Simulation summary

1. Hf<sub>5</sub>NiRu<sub>4</sub> (P4/mmm, tetragonal), (110) slab, 9.0-Å-thick slab: r2SCAN+rVV10 work function 4.44 eV
2. Fe<sub>2</sub>Ni<sub>5</sub>Pt<sub>2</sub> (C2/m, monoclinic), (100) slab, 12.0-Å-thick slab: GGA-PBEsol surface energy 1.97 J/m2
3. Se<sub>5</sub>Sn<sub>5</sub>Te (P-1, triclinic), neutral Se<sub>Sn</sub> center (site 1 of 3), 33-atom cell, chemical potentials of the pure elements: optB88-vdW (remark: doubtful: it includes the strain energy of another functional's geometry) formation energy 1.14 eV
4. AgAu<sub>8</sub>Zn<sub>5</sub> (I-4, tetragonal), Mg<sub>Zn</sub> center (site 1 of 2), substitution level 1/10: LDA density of states within about 0.4 eV of the Fermi level 0.275 states/eV per atom
5. CrNiP<sub>2</sub>Sr (F222, orthorhombic): GGA-PBEsol volume 16.7 Å³/atom
6. In<sub>3</sub>Rh<sub>2</sub>Sc<sub>3</sub> (P-62m, hexagonal), Al<sub>In</sub> center, substitution level 1/9: r²SCAN substitution energy 0.12 eV
7. AsGaInP (P222<sub>1</sub>, orthorhombic), Se<sub>As</sub> center, substitution level 1/8: GGA-PBEsol substitution energy 0.17 eV
8. Mo<sub>2</sub>PdV<sub>3</sub> (P4/mmm, tetragonal), Fe<sub>V</sub> center (next to 4 Mo, 4 Pd and 6 V), substitution level 1/12: MACE-MPA-0 (machine-learned potential) substitution energy 0.31 eV
9. CaPd4Al6 (P-6m2), Ni substituting for Pd (9-fold site), 1 in 12: GGA-PBEsol substitution energy 0.32 eV
10. AlN<sub>4</sub>ScSnZn (Pm, monoclinic): GGA-PBEsol hole mass (harmonic mean over directions) 0.438 m_e, shear modulus (Hill average) 61.51 GPa, Young's modulus (Hill average) 163.1 GPa, highest zone-centre vibration of the computed cell 683.0 cm⁻¹, energy of mixing from ZnSc2SnN4 and ZnAl2SnN4 in the Pm structure 18.29 meV/atom, Poisson's ratio (Hill average) 0.326
11. AuNb (P4/mmm, tetragonal), (110) slab, 8.0-Å-thick slab: GGA-PBEsol work function 4.43 eV
12. MoRu<sub>12</sub>W<sub>3</sub> (Pmm2, orthorhombic), neutral V<sub>Ru</sub> center (site 2 of 8), 32-atom cell, chemical potentials of the pure elements: r2SCAN+SOC (remark: doubtful: it includes the strain energy of another functional's geometry) formation energy 2.73 eV